Simulation summary

r2SCAN run on Ru₃Ti₄W (110) (space group No. 123), 6.5 Å film finished: N(E) within ~0.2 eV of E_F = 0.976 states/eV per atom